Calculated properties

crystal	symmetry	functional	11 component of the elastic stiffness tensor in Voigt notation [GPa]	12 component of the elastic stiffness tensor in Voigt notation [GPa]	13 component of the elastic stiffness tensor in Voigt notation [GPa]	33 component of the elastic stiffness tensor in Voigt notation [GPa]	44 component of the elastic stiffness tensor in Voigt notation [GPa]	66 component of the elastic stiffness tensor in Voigt notation [GPa]
MgAl	P4/mmm	DFT (r2SCAN)	108	29.4	40.5	108	37.1	39.9